Computed values

| Formula | Space group | System | Functional | Volume [Å³ per atom] |
|---|---|---|---|---|
| ordered Sr0.25Ca0.75O | Pm-3m, no. 221 | - | PET-OMAD-S (machine-learned potential) | 14 |
| ordered AlAs0.5P0.5 | P3m1, no. 156 | - | PET-OMAD-S (machine-learned potential) | 22 |
| Nb3ZrC4 | Pm-3m, no. 221 | - | PBEsol | 11 |
| MgZnSe2 | R-3m | -1% biaxial strain in the (0001) plane | PBE | 20 |